Simulation summary

Formula & Symmetry & System & Theory & Result \\
\hline
orthorhombic K$_3$F$_2$Br & Immm & under uniaxial strain of +4.5% in the [100] direction, other dimensions fixed & SG4 & minimum optical phonon frequency ω$_{min}$ at the Γ point (imaginary modes negative) 41.25 cm-1; mean electronic dielectric constant ε$_∞$ 2.176; static refractive index n(0) averaged over directions 1.475 \\
triclinic AlGaMgSeS$_2$Te & P1 & biaxial ε$_∥$ = +0.8%, (001) plane & r2SCAN & E$_{strain}$ 0.454 meV atom⁻¹; average in-plane normal stress (+ tensile, − compressive) 0.350 GPa \\